DFT results

When a substitutional Lu impurity at the Sn site in columbite-type SnO₂ (substitution level 1/8) is calculated with PBEsol, the M_tot per cell is 1 μB and the max. atomic spin moment ms is 0.138 μB.
When a substitutional Zn impurity at the Mn site in Ca₂MnSbO₆ in P2₁/m (substitution level 1/4) is calculated with r²SCAN+rVV10 (remark: not the ground state), the M_tot per cell is 11 μB and the max. atomic spin moment ms is 3.392 μB.
When a neutral Li interstitial in Li₂AgBiCl₆ in R3 (30-atom simulation cell) is calculated with vdW-DF-cx, the M_tot per cell is 1 μB and the max. atomic spin moment ms is 0.704 μB.
We ran HSE06 on a substitutional Pb impurity at the Sb site in half-Heusler ZrRhSb (with 25% lead) (remark: doubtful) and found that its M_tot per cell is 0.250 μB and its max. atomic spin moment ms is 0.027 μB.
We ran BLYP on a substitutional Al impurity at the Sn site in ordered Sn₀.₅Ge₀.₅O₂ in Cmmm (with 25% aluminum) (remark: doubtful) and found that its M_tot per cell is 0.180 μB and its max. atomic spin moment ms is 0.042 μB.
When a neutral Ir vacancy defect (site 1 of 2) in Sc₃IrO₆ in R-3 (40-atom simulation cell) is calculated with r²SCAN (remark: doubtful: two programs disagree under PBEsol), the M_tot per cell is 3 μB.
When Mg substituting for Mn (site 1 of 2) in BiInMn2O6 in R3 (1 in 8) is calculated with LDA, the M_tot per cell is 27 μB and the max. atomic spin moment ms is 4.224 μB.
When Fe substituting for Li in ilmenite-type LiNbO3 in R-3 (1 in 8) is calculated with DD-RSH-CAM, the M_tot per cell is 3 μB and the max. atomic spin moment ms is 3.717 μB.
When a neutral F vacancy defect in K₂PdF₄ in P4/mmm (28-atom simulation cell) is calculated with r²SCAN+D3(BJ), the M_tot per cell is 1 μB and the max. atomic spin moment ms is 0.598 μB.
When Cr substituting for Al in YAlO3 in Pnma (1 in 8) is calculated with LDA+U, the M_tot per cell is 3 μB and the max. atomic spin moment ms is 2.765 μB.
When a substitutional As impurity at the S site in ordered MgS₀.₂Se₀.₈ in Immm (substitution level 1/7) is calculated with r²SCAN, the M_tot per cell is 1 μB and the max. atomic spin moment ms is 0.417 μB.
We ran PBEsol on a neutral Zn vacancy defect in LaZnF₅ in C2/c (28-atom simulation cell) and found that its M_tot per cell is 2 μB and its max. atomic spin moment ms is 0.200 μB.
We ran r²SCAN+rVV10 on a substitutional Si impurity at the N site in Li₇AuN₂ in Cmmm (substitution level 1/12) (remark: doubtful: the moment doesn't fit the electron count, so bands are partly filled on this k-mesh) and found that its M_tot per cell is 0.875 μB and its max. atomic spin moment ms is 0.094 μB.
We ran PBEsol on a substitutional Co impurity at the Mg site in wurtzite MgTe in P6₃mc (substitution level 1/24) and found that its M_tot per cell is 3 μB and its max. atomic spin moment ms is 2.167 μB.
When a substitutional P impurity at the O site (next to 3 Ga and 1 Ni) in NiGa₂O₄ in Imma (substitution level 1/16) is calculated with r²SCAN (remark: not the ground state), the M_tot per cell is 7 μB and the max. atomic spin moment ms is 1.684 μB.
When O substituting for N (site 1 of 3) in BaSr2MoN4 in Pmn21 (1 in 16) is calculated with MS2, the M_tot per cell is 1 μB and the max. atomic spin moment ms is 0.402 μB.
When a substitutional Bi impurity at the Si site (6-fold site) in benitoite-type BaSi₄O₉ (substitution level 1/8) is calculated with mBJ, the M_tot per cell is 1 μB, the max. atomic spin moment ms is 0.180 μB and the optical transition energy (median) is 13.09 eV.
When a substitutional Au impurity at the Mg site in MgAg₂GeO₄ in I-4 (substitution level 1/4) is calculated with r²SCAN, the M_tot per cell is 0.999 μB and the max. atomic spin moment ms is 0.198 μB.
We ran r²SCAN on a neutral Zn vacancy defect in ordered ZnIn₁.₅Al₀.₅O₄ in R-3m (28-atom simulation cell) and found that its M_tot per cell is 2 μB and its max. atomic spin moment ms is 0.577 μB.
We ran PBEsol on a substitutional Nb impurity at the Cr site in L12 CrPt₃ (substitution level 1/8) (remark: doubtful) and found that its M_tot per cell is 19.4 μB.
When a substitutional Ti impurity at the Bi site (site 2 of 3) in Bi₂S₃ in P-1 (substitution level 1/12) is calculated with LDA (remark: doubtful: the moment doesn't fit the electron count, so bands are partly filled on this k-mesh), the M_tot per cell is 0.763 μB and the max. atomic spin moment ms is 0.507 μB.
We ran PBEsol on a neutral Ge vacancy (site 2 of 2) in YGe2TaO8 in I-4 (24-atom cell) and found that its M_tot per cell is 4 μB and its max. atomic spin moment ms is 0.553 μB.
When a substitutional Fe impurity at the Cd site in B1 CdS (substitution level 1/27) is calculated with r²SCAN (remark: doubtful: the moment doesn't fit the electron count, so bands are partly filled on this k-mesh), the M_tot per cell is 4.75 μB and the max. atomic spin moment ms is 3.853 μB.
When a neutral P vacancy defect (site 1 of 2) in ordered Cs₁.₅K₀.₅AuP in Pm (32-atom simulation cell) is calculated with r²SCAN+D4 (remark: doubtful: the moment doesn't fit the electron count, so bands are partly filled on this k-mesh), the M_tot per cell is 0.501 μB and the max. atomic spin moment ms is 0.024 μB.
We ran r²SCAN+rVV10 on a substitutional Mn impurity at the Sc site in Sc₄C₃ in I-43d (substitution level 1/16) and found that its M_tot per cell is 4 μB and its max. atomic spin moment ms is 3.116 μB.
When a neutral Cs interstitial in CsRbHCl in R3m (28-atom cell) is calculated with PBEsol, the M_tot per cell is 1 μB and the max. atomic spin moment ms is 0.031 μB.
We ran DD-r²SCANH on a substitutional Cd impurity at the Tl site in Na₂TlInS₄ in P2/m (substitution level 1/4) and found that its M_tot per cell is 1 μB and its max. atomic spin moment ms is 0.135 μB.
We ran HSE06 on a substitutional Pt impurity at the Cu site in AgCuHgGeS₄ in I-4 (substitution level 1/4) (remark: doubtful) and found that its M_tot per cell is 1 μB and its max. atomic spin moment ms is 0.444 μB.
When a substitutional Bi impurity at the Se site (site 1 of 2) in Mo₂VSe₂Te₄ in P3m1 (substitution level 1/8) is calculated with r²SCAN (remark: doubtful: the moment doesn't fit the electron count, so bands are partly filled on this k-mesh), the M_tot per cell is 5.999 μB and the max. atomic spin moment ms is 1.599 μB.
We ran GAM on a substitutional Cl impurity at the Se site in NaAg₃TiSe₄ in P-43m (substitution level 1/16) and found that its M_tot per cell is 1 μB and its max. atomic spin moment ms is 0.894 μB.
We ran r²SCAN+D3(BJ)-ATM on a substitutional Br impurity at the Se site in BeAg₂GeSe₄ in I-4 (substitution level 1/16) and found that its M_tot per cell is 1 μB and its max. atomic spin moment ms is 0.221 μB.
When a substitutional As impurity at the O site in TiO₂-II in Pbcn (substitution level 1/32) is calculated with PBEsol, the M_tot per cell is 1 μB and the max. atomic spin moment ms is 0.218 μB.